TaN (space group P6̄2m), La substituting for Ta (6-fold site), on 1 of 18 sublattice sites by TM -> average DOS within approximately ±0.4 eV of the Fermi level 0.138 states/eV per atom
Ti₄TaGe₃ (space group I4/mcm), neutral vacant Ta site, supercell size: 32 atoms by PBEsol -> average DOS within approximately ±0.4 eV of the Fermi level 0.897 states/eV per atom
(100) Ta₂Si surface (space group Pnma), 16.8 Å thick film by r2SCAN+SOC -> theoretical energy band gap 0.00 eV; vs experiment: bulk Ta2Si (I4/mcm): band gap = 0 eV (metallic, no gap)
Y₄AuCu₂Zn (space group R3̄m), Cd substituting for Au, on 1 of 4 sublattice sites by HSE06 -> average DOS within approximately ±0.4 eV of the Fermi level 0.563 states/eV per atom